According to transition-state theory on ωB97M-V//r2SCAN+rVV10, the reaction O-H* + TiI4 → O-TiI3* + HI on model SiOCH: methylated a-SiO<sub>2</sub>, 2.8 Si-CH<sub>3</sub> nm⁻², 1.4 OH nm⁻² (in-plane cell area 1.45 nm², pressure of the gas 10 Pa) (remark: r2SCAN+rVV10 missed its lab check on sticking probabilities; one patch of a glass that a learned potential made; the slab may have a lower form) has a log10(net TOF / s⁻¹) at 150 °C, without competing reactions of 0.6, a log10(net TOF / s⁻¹) at 250 °C, without competing reactions of 0.3, a log10(net TOF / s⁻¹) at 350 °C, without competing reactions of 0.0 and a log10(net TOF / s⁻¹) at 450 °C, without competing reactions of -0.1.